DFT (LDA) run on Co3Nb2RuSi4 in P-4m2, external pressure of 15 GPa finished: density of states within about 0.2 eV of the Fermi energy = 0.439 states/eV per atom
evGW0@r2SCAN run on BaBiLaO6Sr in Cm, using the BaSrLaTaO6 cell parameters finished: lowest photon energy hν with α ≥ 10 μm⁻¹ = 5.190 eV, spectral reflectance at 589 nm = 10.79 %, refractive index at 589 nm = 1.978, extinction coefficient k at 589 nm = 0.000, refractive index at 193 nm = 1.798, extinction coefficient k at 193 nm = 0.354
PET-OMat-S (machine-learned potential) run on CGaMnNb in P-6m2 finished: G_VRH = 94.94 GPa, Young's modulus (Voigt–Reuss–Hill average) = 234.9 GPa, single-crystal elastic constant C11 = 270.4 GPa, single-crystal elastic constant C12 = 93.14 GPa, single-crystal elastic constant C13 = 95.87 GPa, single-crystal elastic constant C33 = 233.0 GPa
rev-vdW-DF2 run on Nb2PtS6 in C2/m, +1.2% biaxial strain parallel to (001) finished: density of states within about 0.2 eV of the Fermi energy = 0.149 states/eV per atom, E_strain = 1.641 meV atom⁻¹, average in-plane normal stress (+ tensile, − compressive) = 1.352 GPa